HSE06+D3(BJ) predicts that an O dangling bond (backed by one Al) with Cl in place of the O near the interface of amorphous Al₂O₃ on monolayer MoS₂ (depth in a-Al₂O₃ = 0.3 Å, relative to interface 2) (remark: one site in one model; shallow levels aren't counted; includes a wider rearrangement of the stack) has a stable charge state across the band gap of monolayer MoS₂ of 0.00 e.